Calculated properties

Calculations on the band of the Si-O stretch of OH bonded to Si (mixed with the motion of the slab's own bonds; one mode per cell) at the reacting site before the step O-H* + O-Hf(OMe)3* → (O)2Hf(OMe)2* + MeOH (earlier: Hf(OMe)4 monomer binds at O-H and loses OMe as MeOH) on amorphous SiO2 surface model (OH coverage = 4.1 nm⁻²) (1.5 nm² cell) with r2SCAN+rVV10 (remark: such values missed their lab check in r2SCAN+rVV10; one small patch, and a learned potential made the glass) yield a wave number (harmonic) of 960 cm-1 and a harmonic vibrational frequency upon H-to-D isotopic substitution of 963 cm-1.